Gd2FeSbO7 (Imma) by r2SCAN+U -> hole eff. mass (a direction) 1.6 mₑ, hole eff. mass (b direction) 3.0 mₑ, m_h* (∥ c) 6.6 mₑ
triclinic Ba2ClCo4O7 (P-1) by r2SCAN+U -> NN Co–O separation 1.86 Å, NN Ba–O separation 2.54 Å, NN Ba–Cl separation 3.20 Å
tetragonal ordered AlAs0.5P0.5 (P-4m2) by r2SCAN shifted to the HSE06 gap -> calculated offset of the absorption onset above the band gap 1.68 eV, threshold energy for direct absorption of 10 per micrometer 3.97 eV, coefficient of direct absorption for 589 nm light 0.00 per μm, ideal solar cell efficiency η (thickness L = 0.5 μm, direct absorption) 1.4 %
monoclinic AsLa4PSe2 (P2/m) by r2SCAN+rVV10 -> Im ε_inter at ħω = 0.5 eV 5.9, Im ε_inter at ħω = 0.75 eV 2.5, Im ε_inter at ħω = 1 eV 1.0, Im ε_inter at ħω = 1.25 eV 0.51, Im ε_inter at ħω = 1.5 eV 0.36, Im ε_inter at ħω = 2 eV 0.89
orthorhombic Au3LaSr (Cmcm) by r2SCAN -> formation enthalpy -0.8 eV/atom
monoclinic Ag4F7Zn (C2/m) by r2SCAN -> average Ag Bader charge 0.89 e, average Zn Bader charge 1.51 e, average F Bader charge -0.73 e
triclinic Ba2F12V3 (P-1) by HSE06 -> calculated minimum direct band gap 0.56 eV
rhombohedral NbS2 (niobium disulfide) (R-3m) by r2SCAN+rVV10 -> L* value 66, colour parameter a* 9, CIELAB b* 25, CIE 1976 a,b chroma 26
triclinic C9H11Br2NO2 (P-1) by r2SCAN+rVV10 -> conduction-band effective mass at 5° from [01−1] 0.83 mₑ, conduction-band effective mass at 30° from [111] 13 mₑ, conduction-band effective mass at 17° from [1−1−1] 30 mₑ
triclinic C7H9N2NaO6 (P-1) by r2SCAN+rVV10 shifted to the HSE06 gap -> long-wavelength index of refraction 1.79, electronic dielectric constant 3.21, refractive index at a wavelength of 589 nm 1.92, long-wavelength refractive-index anisotropy 0.402, birefringence at a wavelength of 589 nm 0.475, threshold energy for direct absorption of 1 per micrometer 2.44 eV
monoclinic Gd4N2Se3 (C2/m) by HSE06 -> calculated minimum direct band gap 2.24 eV
rhombohedral Ag3Cl8HgNa3 (R-3m) by HSE06 -> calculated electronic band gap 3.4 eV
tetragonal MoRhZr6 (I4/mmm) by r2SCAN -> ω_p 3.95 eV, rms electron group velocity at E_F 3.44 ×10⁵ m/s, ρ·λ 11.7 ×10⁻¹⁶ Ω m², ħω_p,min 2.94 eV, ω_p,max 4.37 eV, resistivity scaling figure of merit ρλ for the best axis 9.64 ×10⁻¹⁶ Ω m²
triclinic CaLiO9P3 (P-1) by r2SCAN -> electron density-of-states effective mass 0.55 mₑ, effective density of states for electrons at room temperature 1e+19 cm^-3, energy separation between the two lowest conduction bands 1.47 eV, effective hole mass 9.2 mₑ, hole density-of-states effective mass 10 mₑ, effective DOS N_v (T = 300 K) 7.9e+20 cm^-3
monoclinic La4N2STe2 (C2/m) by r2SCAN+rVV10 -> electron m* (∥ b) 0.38 mₑ, conduction-band effective mass at 10° from the c axis 1.0 mₑ, m_e* at 10° from the (100) plane normal 7.8 mₑ
BaCl2·2H2O (P21/c) by r2SCAN -> bulk modulus B_0 32 GPa
Ni8Zn36Ga5 (P-43m) by r2SCAN (remark: metallic, and in good metals electrons carry most of the heat) -> K/μ 1.74, speed of sound (longitudinal) 5.05 km s⁻¹, transverse sound velocity 2.88 km s⁻¹, average speed of sound 3.20 km s⁻¹, Debye temperature T_D 400 K, κ_min 1.1 W m-1 K-1
triclinic C13H13N3O6 (P-1) by HSE06 -> calculated electronic band gap 3.9 eV
hexagonal Ba3ErO9Ru2 (P63/mmc) by r2SCAN -> CBM effective mass 9.50 mₑ
Cs2SnI2Cl4 (I4/mmm), 119Sn Mössbauer spectrum by r2SCAN+rVV10 -> Sn isomer shift relative to CaSnO3 or SnO2 0.97 mm/s, quadrupole splitting (QS) at the Sn site 0.27 mm/s, principal component of the electric field gradient at the tin site -3.23 ×10²¹ V/m², EFG asymmetry (Sn) 0.00
LiTi3S6 (P-3m1) by r2SCAN+rVV10 -> DOS at E_F 0.36 per eV per atom
trigonal AgBr6CeRb (P-31c) by r2SCAN+rVV10 -> principal component of the electric field gradient at the bromine site -9.08 ×10²¹ V/m², EFG asymmetry (Br) 0.15, Br NQCC (absolute value) 67.8 MHz, position of the highest-frequency peak in the bromine NQR spectrum 34.0 MHz
tetragonal AlLaNPd (P4/nmm) by r2SCAN -> unscreened Drude ħω_p 4.46 eV, lowest plasmon frequency 10.95 eV, solar absorptivity of the opaque material 54 %, T_lum (film thickness 10 nm) 58 %, hyperbolic bandwidth 0.00 eV, average imaginary part of the interband relative permittivity (800–2500 nm) 8.6
trigonal I6NpV (P-31m) by r2SCAN+U+rVV10 -> formation enthalpy -1.0 eV/atom